Calculated properties

Task: estimate the hybrid DFT (HSE06) result for F on O's site in amorphous InGaZnO4 (at an O site originally bonded to Ga at 1.86 Å, In at 2.17 Å, Zn at 2.18 Å, Zn at 2.19 Å) (remark: a learned potential made the glass; not checked against measurements; one site in one model).
Answer: (+1/-1) level's depth below the conduction band minimum -0.58 eV

Task: estimate the DFT (r2SCAN) result for vacant O site in amorphous In–Ga oxide (In:Ga = 3:1) (model 8 (180 atoms/cell)) (remark: a learned potential made the glass; not checked against measurements; the RPA puts such levels lower in energy; corrected for the glass's own relaxation).
Answer: defect level +2/0 below EC (positive = below the CBM), with each charge state at its minimum-energy site -0.68 eV